Simulation summary

Q: What does r2SCAN meta-GGA give for CaIn2Sn2 (Cmmm)?
A: The heat of formation is -0.29 eV atom⁻¹.

Task: estimate the r²SCAN, of the electrons alone, at long wavelengths result for InTl3Cl4 (Pmmn, no. 59).
Answer: optical birefringence 0.171 and refractive index n 2.249

Task: estimate the PBEsol, for one domain at 0 K result for HgLi2Br4 (P-42m, no. 111).
Answer: unsigned longitudinal piezoelectric modulus d in the c direction 0.0 pC/N

Q: What does r2SCAN meta-GGA give for CsSbO2 (C2/c, no. 15)?
A: The mean atomic volume is 24.1 A^3/atom.

Experimentally, AgGdTe2 (tetragonal, AgGdTe2 type) has a density of 7.02 g/cm³ (X-ray).
Task: estimate the r2SCAN meta-GGA result for AgGdTe2 (P3m1).
Answer: crystal density 6.69 g cm⁻³, formation energy ΔE_cp relative to the most competing phases 12 meV per atom and cohesive energy E_c 3.92 eV atom⁻¹

Q: What does linear response in r²SCAN give for Ir2ThGe2 (P4/nmm, no. 129)?
A: The electron-phonon coupling strength is 0.84.

Q: What does r2SCAN meta-GGA give for Li3SbS4 (Pmn21, no. 31)?
A: The mean atomic volume is 21.9 A^3/atom.

Task: estimate the r²SCAN+rVV10 result for tetragonal SnTiO3.
Answer: effective mass of electrons 1.24 m₀

Task: estimate the r²SCAN+rVV10 result for Cu2Mg2Ca3As4 (P-3m1, no. 164).
Answer: calculated bandgap energy 0.54 eV

Q: What does r2SCAN meta-GGA give for BiPbHg2Sr2 (P3m1, no. 156) (nonmagnetic calculation)?
A: The mean atomic volume is 32.2 A^3/atom.

Task: estimate the r2SCAN meta-GGA result for BiTlPd3S2 (R-3m, no. 166).
Answer: mean atomic volume 20.8 A^3/atom

Q: What does r2SCAN meta-GGA give for Pd3Pb2S2 (I213)?
A: The heat of formation is -0.48 eV atom⁻¹.

Task: estimate the r2SCAN meta-GGA result for YNiPt3Cu (P-6m2).
Answer: largest atom-resolved magnetic moment 0.66 Bohr magnetons, saturation magnetisation μ_0M_s 0.11 T, absolute spin polarisation at the Fermi level 26 % and energy of the lowest non-ferromagnetic order relative to the ferromagnetic state 5 meV per magnetic atom

Q: What does r²SCAN+rVV10 give for CdCu2SiTe4 (Pmm2, no. 25)?
A: The net spin moment is 0.00 Bohr magnetons per atom.

Task: estimate the r2SCAN meta-GGA result for TiNd2CeO7 (Cmc21, no. 36).
Answer: compression modulus 124 GPa

Task: estimate the r²SCAN+rVV10 result for ThCr2Si2-type Pd2SrSb2.
Answer: heat of formation -0.81 eV atom⁻¹

Task: estimate the r2SCAN meta-GGA result for Th2AsS (R-3m).
Answer: heat of formation -1.82 eV atom⁻¹

Task: estimate the optB88-vdW result for RhBaGe (P4/nmm, no. 129).
Answer: mean atomic volume 27.7 A^3/atom

Task: estimate the r2SCAN meta-GGA result for CdLi2GeO4 (I-4, no. 82).
Answer: effective mass of electrons 0.41 m₀

Q: What does r²SCAN+rVV10 give for ScHgKSe3 (Cmcm, no. 63)?
A: The net spin moment is 0.00 Bohr magnetons per atom.

Q: What does r²SCAN+rVV10 give for AlCsSbI7 (P3m1, no. 156)?
A: The heat of formation is -0.79 eV atom⁻¹.

Task: estimate the r2SCAN meta-GGA result for SnMgP2 (P-4m2, no. 115).
Answer: mean atomic volume 24.9 A^3/atom

Q: What does r²SCAN, of the electrons alone, at long wavelengths give for BeN3Cl (C2/m, no. 12)?
A: The optical birefringence is 0.288 and the refractive index n is 1.675.

Task: estimate the r²SCAN+rVV10 result for Sn2BeF6 (C2, no. 5) (remark: without LO-TO splitting).
Answer: highest Γ-point phonon frequency 823 cm⁻¹

Task: estimate the r2SCAN meta-GGA result for TlBa2CuO4 (P4/mmm).
Answer: mean atomic volume 18.9 A^3/atom

Task: estimate the r²SCAN+rVV10 result for PbS2 (I4/mcm, no. 140).
Answer: minimum optical vibrational frequency 43 cm⁻¹ and wavenumber of the highest vibrational mode at the Brillouin zone center with TO–LO splitting 499 cm⁻¹

Q: What does evGW0 give for MgBaPBr (P3m1, no. 156)?
A: The calculated bandgap energy is 3.24 eV.

Q: What does r²SCAN+D3 give for Hg(NH2)Cl (Pmma)?
A: The mean atomic volume is 15.0 A^3/atom.

Q: What does r²SCAN+rVV10 give for MgK2GeI6 (R3, no. 146)?
A: The crystal density is 4.08 g cm⁻³, the formation energy ΔE_cp relative to the most competing phases is 58 meV per atom and the cohesive energy E_c is 2.72 eV atom⁻¹.

Task: estimate the r2SCAN meta-GGA result for Al4ScB (P6/mmm, no. 191).
Answer: heat of formation -0.07 eV atom⁻¹

Q: What does DFT (PBEsol) give for BeZrSi (I41md, no. 109)?
A: The ρ(300 K) for 8 nm × 8 nm wire is 87.5 μΩ cm.

Q: What does r2SCAN meta-GGA give for HfCa2O4 (Pbam, no. 55)?
A: The calculated lowest direct bandgap is 4.36 eV.